DFT results

1. [Sn(C₂H₄NO₂)₂(OH)₂] in water, distorted octahedral, singlet, ligand bound by 2 amine N and 2 carboxyl O; ligand, in any protonation state: glycinate: ωB97M-V/SMD//B3LYP-D4 with no outer waters HOMO energy level (E_HOMO) -10.387 eV, lowest unoccupied molecular orbital (LUMO) energy (state may be diffuse) 0.417 eV, gas-to-solution transfer energy (continuum solvent model) -185.4 kJ/mol, μ 8.72 D
2. amorphous indium-zinc oxide (1:2 In:Zn), O atom (neighbours Zn at 1.89 Å (which has 4 O), Zn at 1.93 Å (3 O), Zn at 2.00 Å (4 O), Zn at 2.24 Å (4 O); 2.97 Å from the defect) at an O vacancy holding one H (charge +1; as H on metal; the missing O was bonded to 4 Zn; nearest metals Zn at 1.9 Å, Zn at 1.9 Å, Zn at 2.4 Å, Zn at 3.1 Å and Zn at 3.2 Å): DFT-r2SCAN (remark: not checked against measurements; a learned potential made the glass; without the cell's charged background, about 0.2 eV higher per unit of positive charge; with the core hole its sign may differ) initial-state contribution to the O 1s binding energy shift from the average over O atoms in the defect-free film 0.03 eV, defect-induced initial-state shift in the O 1s binding energy of the same atom 0.44 eV
3. amorphous In-Ga-Zn oxide (In:Ga:Zn = 5:1:6), O atom (bonded to 2 In and 1 Zn; 3.96 Å from the defect) at an O vacancy (charge 0; the missing O was bonded to 2 In and 2 Zn; nearest metals In at 1.8 Å, In at 1.9 Å, Zn at 2.0 Å, Zn at 2.6 Å and Ga at 3.7 Å): LAK on r²SCAN geometries (remark: such values missed their lab check; a learned potential made the glass) ¹⁷O C_Q 4.55 MHz
4. the gas-phase protolysis Ga(CH3)3 + CH3C(O)OH → Ga(CH3C(O)O)(CH3)2 + CH4: PBE0-D3(BJ)//ωB97X-D3(BJ) (remark: the same calculation in ωB97M-V missed its lab check on activation energies) enthalpy of activation at 298 K (singlet pathway, from separated reactants) -38.8 kJ/mol
5. Si-rich hydrogenated amorphous silicon nitride (a-SiN:H, 13 at.% H, Si₅₂N₅₆H₁₆ supercell), one NH3 molecule: rev-vdW-DF2 on r²SCAN+rVV10 geometries (remark: not checked against measurements; the glass is a bond-switching model; for the intact gas, which may also react with the glass) insertion energy at the most favorable site (from the gas phase, negative when bound, median across 5 cells) -0.51 eV
6. a bilayer of ZrSSe (S-Zr-Se from the bottom) on HfSe2 sliding from AbC AcB to AbC BaC stacking, sites lettered from the bottom, anions in capitals, strained to a common lattice: optB86b-vdW (remark: not checked against measurements; sensitive to the choice of valence shells) layer–layer binding energy per unit area, AbC BaC stacked 20.98 meV/Å^2, sliding barrier per cell (AbC BaC start) 14.06 meV per unit cell, sliding energy barrier per unit area, starting from AbC BaC stacking 1.174 meV/Å^2, sliding barrier per cell (AbC AcB start) 10.41 meV per unit cell, interlayer shear strength τs out of AbC BaC stacking 260 MPa
7. amorphous In-Ga-Zn oxide (In:Ga:Zn = 2:1:1), Zn atom (bonded to 4 O; 3.88 Å from the defect) at an O vacancy with one H 2.1 Å away (charge -1; as H on metal; the missing O was bonded to 2 In and 1 Ga; the metals nearest to the vacant site are Ga at 1.5 Å, In at 1.7 Å, In at 2.3 Å, Ga at 3.8 Å and In at 3.9 Å): LAK on r²SCAN geometries (remark: such values missed their lab check; a learned potential made the glass; metals trap two of the electrons, and in HSE06 such forms are almost never as stable as charge +1) QCC C_Q for Zn-67 15.3 MHz
8. AlP (F-43m) with Si on 3.12% of the Al sites (7.6×10²⁰ cm⁻³), periodic array of neutral dopants, at the undoped r2SCAN lattice, no spin-orbit coupling: LAK on r²SCAN geometries (remark: the same calculation in HSE06 missed its lab check) optical effective mass m*_opt from rigidly filling the undoped host's conduction band with as many electrons 0.450 m_0, unscreened plasma energy of the undoped host in the rigid-band approximation at the same electron concentration 1.53 eV
9. missing Ge atom close to the SiO₂/Ge(001) heterointerface, 0.8 Å into the Ge from interface 1, at a site bonded to 2 Ge + 2 O, Fermi level at the VBM of Ge, against Ge: DFT-HSE06 (remark: one site in one model; includes a wider rearrangement of the stack; not converged with the cell's size; not checked against measurements) formation energy (q = +1) 2.65 eV, formation energy (q = 0) 2.37 eV
10. α-cristobalite SiO2(101) with 4.9 single silanols per nm², band of the C-C stretch of CH3 bonded to C (mixed with the N-C stretch of CH2 bonded to C and N; the lower in wavenumber of 2 such; one mode per cell) at the reacting site after the step O-H* + Hf(NEtMe)4 → O-Hf(NEtMe)3* + HNEtMe, 1.6 nm² cell: rev-vdW-DF2 (remark: not checked against measurements; the product may have lower forms) absolute IR intensity A per cell (E-field perpendicular to the surface) 0.0 km/mol
11. aqueous oxidation of the Si-H bond of Si(OH)-H on an edge of a ten-atom cage cut from silicon and capped with H, as on a (100) face (a cluster model of silicon) by H2O2 with F⁻, stepwise oxidation mechanism, with 3 additional explicit waters, etchant as a preformed complex at 1 M: PBE0-D3(BJ)/SMD//B3LYP-D4 (remark: this method missed its lab check) relative Gibbs energy of the pre-reactive complex (25 °C, separated reactants as zero) 5.9 kJ/mol, Gibbs free energy of the first transition state (Si-O bond formation and H transfer) relative to the separated reactants at 25 °C 50.6 kJ/mol, free energy of the adduct intermediate relative to the isolated reactants at 25 °C 51.4 kJ/mol, ΔG‡ of TS2 for H transfer with O–H formation, Si–H cleavage and O–O cleavage at 25 °C, measured from the separated reactants 77.0 kJ/mol, relative free energy of the product complex (PC) at 25 °C, with the sum of the isolated reactants set to zero -431.2 kJ/mol
12. am-In₂O₃, O atom (bonded to 4 In at 2.07 to 2.28 Å) (the higher in coupling of 2 such), sample 6, generated by quenching, no defect introduced: DFT-r2SCAN (remark: such values missed their lab check; a learned potential made the glass) ¹⁷O C_Q 2.14 MHz, EFG asymmetry parameter η 0.85
13. amorphous In-Ga-Zn oxide (In:Ga:Zn = 1:3:2), O atom (bonded to 1 In, 1 Ga and 2 Zn at 1.87 to 2.32 Å), defect-free, quenched sample 8: HSE06 on r²SCAN geometries (remark: such values missed their lab check; a learned potential made the glass; the sign means little, as η is near 1) ¹⁷O C_Q -2.14 MHz
14. amorphous indium gallium zinc oxide with an atomic ratio of In:Ga:Zn = 3:1:1, O atom (neighbours Zn at 1.91 Å (which has 4 O), Zn at 2.04 Å (5 O), In at 2.11 Å (5 O), In at 2.24 Å (6 O)), sample 8, generated by quenching, no defect introduced: LAK ΔSCF on r²SCAN geometries (remark: not checked against measurements; a learned potential made the glass) ΔBE(O 1s) relative to the O mean in the defect-free film -0.35 eV
15. Li and P co-doped wurtzite AlN (8.33% and 8.33% of cation sites, respectively), stress-free, one Al₄₀Li₄P₄N₄₈ SQS, most favourable unconstrained ferroelectric reversal path identified in a cell of 48 f.u.: DFT-r2SCAN (remark: not checked against measurements) polarization switching barrier 61.5 meV per formula unit
16. amorphous In-Ga-Zn oxide (In:Ga:Zn = 1:4:1), O atom (bonded to 3 Ga and 1 Zn; 2.46 Å from the defect) at an O vacancy (charge 0; the missing O was bonded to 1 In, 1 Ga and 1 Zn; nearest metals Ga at 1.5 Å, In at 1.6 Å, Zn at 2.2 Å, Ga at 3.3 Å and Ga at 3.6 Å): HSE06 on r²SCAN geometries (remark: such values missed their lab check; a learned potential made the glass; the sign means little, as η is near 1) ¹⁷O C_Q -2.52 MHz